Crystal & Symmetry & Case & Functional & Remark & Result \\
\hline
clean (100) surface of MgO & - & surface Mg atom (bonded to 5 O, and to O of the adsorbate; level with the adsorbate-free surface's top heavy atom; one of 2 alike) beside intact adsorbed CoCp(CO)2, adsorbate coverage of 0.71 per nm² & HSE06 ΔSCF on r2SCAN+rVV10 geometries & its lab check passed, but had no case like this; its calibration, in a metal, may not carry over & BE(Mg 2p3/2) relative to E$_{vac}$ of the surface prior to adsorption (single-line experimental calibration) 53.84 eV \\
4H-SiC(0001), with one H on each top Si atom & - & etch step (*C)3Si• + PF5(g) → (*C)3SiF + PF4(g) (the dangling bond taking F from PF5), 0.98 nm² cell & r2SCAN+rVV10 & this method missed its lab check on barriers; on the hexagonally stacked one of this polytype's two terraces; semilocal DFT tends to lower or remove radicals' barriers & barrier height ΔE‡ above the adsorbed pre-reaction complex 0.71 eV; barrier height relative to the separated reactants 0.49 eV; ΔE‡_rev (adsorbed products → TS) 1.80 eV; overall barrier height (greatest energy of any state above any preceding one, desorption steps included) 0.71 eV \\
amorphous In-Zn-O with In:Zn = 1:1 & - & O atom (bonded to 3 In and 1 Zn at 1.93 to 2.62 Å), non-defective cell, melt-quench realization 7 & r2SCAN & such values missed their lab check; a learned potential made the glass & C_Q(¹⁷O) -3.17 MHz; asymmetry parameter of the nuclear quadrupole interaction 0.71 \\
Si(110), with one H on each top Si atom & - & etch step (*Si)(*SiH)2SiI + I(g) → (*SiH)2SiI2 + *Si• (I• breaking the Si-Si back bond), 1.25 nm² cell & HSE06-D3(BJ)//r2SCAN+rVV10 & not checked against measurements; without the halogen atom's spin-orbit coupling & initial-state adsorption energy E$_{ads}$ (negative values indicate binding) -0.58 eV; reaction energy relative to the separated reactants -0.46 eV \\
PtAl2 & Fm-3m & dissolved V, rich limits set by the pure elements or spontaneous vacancies, ignoring other compounds & optB86b-vdW on r2SCAN geometries & the same calculation in r2SCAN missed its lab check & equilibrium activation energy for diffusion by the Al vacancy mechanism, relative to its most stable site (Pt-rich limit) 1.95 eV; equilibrium E$_a$ for Al-vacancy-assisted diffusion from the ground-state site, Al-rich 3.28 eV \\
amorphous InGaZnO$_4$ with 6.9 OH/nm² & - & band of the In-O stretch of OH bonded to Ga and In (mixed with the Ga-O stretch of OH bonded to Ga and In; one mode per cell) at the reacting site after the step O-H* + AlMe3 → O-AlMe2* + CH4, computational cell 1.2 nm² in area & r2SCAN+rVV10 & one small patch, and a learned potential made the glass; the product may have lower forms & average bond length for the stretching mode 2.101 Å; longitudinal Cartesian force constant between the bonded atoms 9.3 eV/Å² \\
amorphous In-Ga-Zn-O (In:Ga:Zn = 2:1:2) & - & O atom (bonded to 1 Ga and 2 Zn; 3.44 Å from the defect) at an O vacancy (charge 0; the missing O was bonded to 2 In and 1 Zn; nearest metals In at 1.7 Å, In at 1.9 Å, Zn at 2.0 Å, Zn at 2.9 Å and Ga at 3.6 Å) & LAK on r2SCAN geometries & such values missed their lab check; a learned potential made the glass & C_Q(¹⁷O) 3.78 MHz \\
hydroxylated (-111)-oriented monoclinic HfO$_2$ surface with 2.3 × 10¹⁴ terminal and 2.3 × 10¹⁴ bridging OH per cm² & - & band of the Hf-O stretch of O bonded to Hf and Mo (mixed with the skeletal bend at Mo bonded to five O; the lower in wavenumber of 2 such; 3 modes per cell) at the reacting site after the step O-MoO2Cl* + H2O → O-MoO2(OH)* + HCl (earlier: MoO2Cl2 binds at O-H and loses Cl as HCl), computational cell 1.3 nm² in area & r2SCAN+rVV10 & the product may have lower forms & average bond length for the stretching mode 2.211 Å; longitudinal Cartesian force constant between the bonded atoms 2.3 eV/Å² \\
TaSi$_2$ & No. 180 & V_Ta–O complex & r2SCAN & not checked against measurements & log10 of the vacancy-to-host-atom ratio at which half of the oxygen is trapped at 100 °C -24.9; log10 of the vacancy-to-host-atom ratio at which half of the oxygen is trapped at 400 °C -14.1; log10 of the vacancy-to-host-atom ratio at which half of the oxygen is trapped at 800 °C -9.0 \\
CHOH* → HCO* + H*, Al/Cu-terminated η2-CuAl(001), axes b < c < a & - & - & rev-vdW-DF2 & not checked against measurements & energy of reaction with all species adsorbed separately -0.54 eV \\
α-quartz SiO2 & P3221 & Zr on Si's site next to interstitial Na, charge 0, spin 1/2, about C1 symmetry, nucleus: Zr with 4 O at 1.97 to 2.06 Å, part of the defect and with the most spin & DD-PBE0 on HSE06 geometries & hardly checked against measurements for such a metal; this charge is never the stable one; much of the isotropic part may be the PAW potential's error; the isotropic part is numerically unsure by about 3 MHz; the orbital term is left out, and may be large; the isotropic part lacks core polarization & isotropic ⁹¹Zr HFCC -117 MHz \\
Ga$_2$O$_3$ with an amorphous structure & - & O atom (bonded to 4 Ga at 1.87 to 2.25 Å), non-defective cell, melt-quench realization 5 & r2SCAN & such values missed their lab check; a learned potential made the glass & C_Q(¹⁷O) 4.24 MHz; asymmetry parameter of the nuclear quadrupole interaction 0.58 \\
[Cr(SO$_4$)$_2$(H$_2$O)$_4$]⁻ anion in water & - & octahedral, quartet, ligand bound by 2 sulfuryl O; ligand, in any protonation state: sulfate & B3LYP-D4/C-PCM with no outer waters & - & O-H bond distance (most positive H) 0.972 Å; zero-point vibrational energy (ZPVE) 362.2 kJ mol⁻¹; ligancy of Cr 6 \\
one Cs atom on free-standing monolayer 1H-MoTe2 with one Mo vacancy & - & - & rev-vdW-DF2 on r2SCAN+rVV10 geometries & the same calculation in r2SCAN+rVV10 missed its lab check & E$_{ads}$ at the most favorable site, referenced to the isolated atom, positive for binding 2.34 eV; energy of the transition state for crossing the sheet, with the free atom as zero 1.67 eV; energy of the most strongly bound site measured from the adatom state on the pristine sheet -0.95 eV; E$_{TS}$ for penetration vs. adatom on the pristine sheet 3.07 eV \\
the reaction Ir(MeCp)(chd)(g) + 9/2 CH3OH(g) → Ir(s) + 6 C2H4(g) + 9/2 HCHO(g) & - & chd: 1,3-cyclohexadiene & CCSD(T) with measured sublimation enthalpies & - & reaction enthalpy at 298 K 5.42 eV \\
gas-phase IrCl3 + SiCl3 abstraction product complex before separation into IrCl2 and SiCl4 & - & on the quartet potential energy surface & r2SCAN-D4//ωB97X-D3(BJ) & not checked against measurements; strong spin-orbit coupling is left out & relative enthalpy ΔH at 298 K (isolated reactants taken as zero) -193.1 kJ mol⁻¹ \\
Ge & - & Co substitutional (Co$_{\mathrm{Ge}}$), at the measured lattice, charge -1, spin 1, about C3v symmetry, nucleus: Ge with 4 Ge at 2.44 to 2.45 Å, 6.18 Å from the atom with the most spin, mean of 6 alike & PBEsol on HSE06 geometries & a mean over unlike nuclei or directions; sensitive to the k-mesh; the isotropic part lacks core polarization & isotropic component of the germanium-73 hyperfine tensor -6.90 MHz; ⁷³Ge anisotropic hf coupling A$_{aniso}$ (A∥ = A$_{iso}$ + 2A_aniso) -0.41 MHz \\
fluorine-on-oxygen substitutional defect in amorphous indium-gallium-zinc oxide (In:Ga:Zn molar ratio of 1:4:1) & - & site-averaged value & HISS & a learned potential made the glass; not checked against measurements; some of the neutral vacancies are shallow in r2SCAN, and may ionise in a larger cell & Fermi level, counted upwards from the conduction band minimum, at which the ion takes two electrons and parts into a neutral O vacancy and a distant ion (charge +1) -0.02 eV \\
clean Co(0001) surface & - & surface Co atom (bonded to 9 Co, and to N of the adsorbate; 0.3 Å above the adsorbate-free surface's top heavy atom) beside intact adsorbed NEt3, adsorbate coverage of 1.19 per nm² & RPBE ΔSCF on r2SCAN+rVV10 geometries & its lab check passed, but had no case like this; its calibration, in a metal, may not carry over; about the mean of a spin-split line & binding energy of the Co 2p3/2 photoemission line (zero at the Fermi level, calibrated using one measured line) 778.08 eV \\
h-BN & P63/mmc & B on N's site next to Si on B's site, at the measured lattice, charge 0, spin 1/2, about Cs symmetry, nucleus: B with 2 B at 1.61 Å and 1 Si at 1.76 Å, part of the defect and with the most spin & HSE06 & - & nuclear quadrupole coupling constant of ¹¹B 3.37 MHz; nuclear quadrupole coupling asymmetry η 0.48; spin density integrated over the atom's Voronoi cell 0.484 electrons; integrated s spin density inside the atomic PAW sphere 0.056 electrons; spin-up minus spin-down p occupation in the atom's PAW sphere 0.205 electrons \\
the reaction SiH2I2* → SiH2I* + I* on Si-terminated CoSi2(111) precovered with 0.7 iPr-dad per nm² & - & 1.49 nm² cell, iPr-dad: 1,4-diisopropyl-1,4-diazabutadiene & optB88-vdW//rev-vdW-DF2 & the same calculation in rev-vdW-DF2 missed its lab check on clean surfaces' barriers; DFT didn't follow the whole path; the clean surface's cell may differ in width & transition-state destabilisation relative to the clean surface, both energies referenced to the gas (positive = less stable) -0.03 eV \\
Al-terminated NiAl(100) with one Al atom in the surface plane replaced by Ir & - & - & r2SCAN+rVV10 on rescaled rev-vdW-DF2 geometries & the same calculation in rev-vdW-DF2 missed its lab check on pure metals; the clean slab may be magnetic & formation energy of substitutional Ir on the Al site (referenced to the elemental solids) 0.12 eV \\
clean Cu(111) surface & - & surface Cu atom (bonded to 9 Cu, and to Si of the adsorbate; level with the adsorbate-free surface's top heavy atom; one of 2 alike) beside the adsorbed product of the step SiH3(NiPr2) → SiH3* + NiPr2*, adsorbate coverage of 1.14 per nm² & PBEsol ΔSCF on r2SCAN+rVV10 geometries & its lab check passed, but had no case like this; the product may have lower forms & binding energy of the Cu 2p3/2 photoemission line (zero at the Fermi level, calibrated using one measured line) 932.86 eV; Cu 2p3/2 core-level shift with respect to the substrate line 0.05 eV \\
amorphous In-Ga-O with In:Ga = 1:5 & - & O atom (bonded to 3 Ga at 1.88 to 2.18 Å), non-defective cell, melt-quench realization 4 & r2SCAN & such values missed their lab check; a learned potential made the glass & C_Q(¹⁷O) 4.16 MHz; asymmetry parameter of the nuclear quadrupole interaction 0.81 \\